At the r2SCAN meta-GGA level, the fcc Rh(111)/TiN(111)/fcc Rh(111) junction with 11 atomic layers of N-terminated rock-salt TiN (listed from the bottom up, matched at 9:7:9 surface cells, strained by up to 1.2%, each crystal's close-packed rows turned from the last one's by 19° then 19°, the two leads twinned) (remark: an idealized interface) shows a Q_Bader/A of the lower Rh of 3.1 e/nm², a net charge per unit area of the TiN from Bader analysis of -6.1 e/nm² and a Q_Bader/A of the upper Rh of 3.1 e/nm².

According to r2SCAN meta-GGA, the fcc Rh(111) / 7 atomic planes of N-terminated WC-type TaN(0001) / fcc Rh(111) junction (listed from the bottom up, matched at 16:13:16 surface cells, strained by up to 1%, each crystal's close-packed rows turned from the last one's by 14° then 14°, the two leads twinned) (remark: an idealized interface) has a Q_Bader/A of the lower Rh of 3.9 e/nm², a net charge per unit area of the TaN from Bader analysis of -7.7 e/nm² and a Q_Bader/A of the upper Rh of 3.9 e/nm².